Simulation summary

| Formula | Symmetry | System | observed | Functional | Remark | Result |
|---|---|---|---|---|---|---|
| Ge1 Mg2 O4 | C2/m | - | Ge1 Mg2 O4 (spinel, Fd-3m): refractive index = 1.768 (at 589 nm) | DFT-HSE06 | - | optical absorption threshold at 10 per micron 6.127 eV; 589 nm reflectivity 7.738 %; optical constant n at 589 nm 1.771; optical extinction coefficient at a wavelength of 589 nm 0.000; optical constant n at 193 nm 2.023; optical extinction coefficient at a wavelength of 193 nm 0.180 |
| Al4 Ni3 Ru1 | P4/mmm | - | - | DFT-r2SCAN | without LO-TO splitting | highest Γ-point phonon frequency 429 cm⁻¹ |
| Ir2 Ta1 | Fd3̄m | - | - | DFT-HSE06 | - | mean atomic volume 16 Å^3/atom |
| S6 Ta1 W2 | Cm | - | - | rev-vdW-DF2 | - | mean atomic volume 18 Å^3/atom |
| Cu1 Mo2 Nb3 | P4/mmm | - | - | DFT-HSE06 | without LO-TO splitting | highest Γ-point phonon frequency 252 cm⁻¹ |
| In1 Pd4 Sb1 Sn2 | Pmm2 | - | - | DFT-HSE06 | - | enthalpy of formation -0.6 eV per atom |
| Ca1 Mg1 O6 Ta1 Y1 | F4̄3m | - | - | MS2 | - | effective mass of electrons 1.21 m_0 |
| Co1 Fe6 Mn1 | P4/mmm | uniaxial strain ε = -0.75% along [001] | - | DFT-PBEsol | - | total magnetic moment per atom 2.0 μB/atom |